{"formula": "HfO2", "sg": "Pca21", "case": "Si on Hf's site next to Ti on Hf's site, charge +1, spin 1/2, about C1 symmetry, nucleus: Hf with 7 O at 2.00 to 2.58 Å, 2.58 Å from the atom with the most spin", "xc": "PBEsol on HSE06 geometries", "remark": "a lower, rearranged state exists; the electron may be partly the host's own; the isotropic part lacks core polarization", "isotropic ¹⁷⁷Hf hyperfine coupling a [MHz]": -5.99, "axial ¹⁷⁷Hf hyperfine coupling b (A∥ = a + 2b) [MHz]": 0.34}